Computed values

(32$\bar{5}$4) twin boundary of WC-structured MoP by RPBE (remark: not checked against measurements) → grain boundary energy 1.638 J/m²
h-BN (space group P63/mmc), C on N's site, at the measured lattice, charge 0, spin 1/2, about D3h symmetry, nucleus: B with 3 N at 1.44 to 1.46 Å, 2.9 Å from the atom with the most spin, mean of 3 alike by HSE → quadrupole coupling eQVzz/h of ¹¹B 3.76 MHz, field-gradient asymmetry η 0.01, net spin on the atom (in its Voronoi cell) 0.009 electrons, net p spin on the atom (in its PAW sphere) 0.005 electrons
SiCl$_{2}$/PtSi(011), Si-terminated, axes b < a < c by detailed balance with unit sticking on rev-vdW-DF2 (remark: this method missed its lab check on binding energies) → log10 of the desorption rate constant in s⁻¹ (200 °C) -4.5, log10 of the desorption rate constant in s⁻¹ (300 °C) -0.8, log10 of the desorption rate constant in s⁻¹ (400 °C) 1.8
the gas-phase reaction GaEt3(PMe3) → GaEt3 + PMe3 by a collision-limit estimate on PBE0-D3(BJ) (remark: not checked against measurements) → log10 of an upper bound on the high-pressure rate constant in s⁻¹ (200 °C) 9.3, log10 of an upper bound on the high-pressure rate constant in s⁻¹ (300 °C) 11.0, log10 of an upper bound on the high-pressure rate constant in s⁻¹ (400 °C) 12.1
otherwise clean silicon (001) surface with (2×1) terraces separated by rebonded SB steps, reaction CH3* + H* → CH4(g) (recombinative desorption) at the two atoms of the upper terrace's last dimer (Ge-CH3 and Ge-H), surface supercell of 4.73 nm² by RPBE//r²SCAN+rVV10 (remark: not checked against measurements; a structure isn't fully relaxed; other bonds change too; the steps were kept buckled, though a level form with spins is lower in some methods; the surface rearranged as it relaxed) → reaction energy (to the separated products) 0.31 eV, reaction energy (to the adsorbed products, before desorption) 0.38 eV, desorption energy of the gaseous product -0.07 eV
pseudomorphic Os overlayer on single-layer WS$_{2}$, 1 atomic layer by r²SCAN+rVV10 → work function 3.87 eV, shortest distance from the first layer to substrate S 2.12 Å, Bader charge per atom of the first layer 0.03 e, magnitude of the top layer's Hirshfeld spin moment per atom 0.00 μB, top layer's d-band centre relative to the Fermi level -0.82 eV
dipolar dissociation (DD) channel e⁻ + GeH$_{2}$FCl → F⁻ + [GeH$_{2}$Cl]⁺ + e⁻ (gas phase) by ωB97M-V//ωB97X-D3(BJ) (remark: not checked against measurements) → thermochemical threshold energy at 0 K 9.96 eV
gas-phase DEA reaction CF$_{3}$CH$_{2}$OH + e⁻ → OCH$_{2}$CF$_{3}$⁻ + H, parent molecule: 2,2,2-trifluoroethanol by PBE0-D3(BJ)//ωB97X-D3(BJ) (remark: not checked against measurements) → thermochemical threshold energy at 0 K 1.98 eV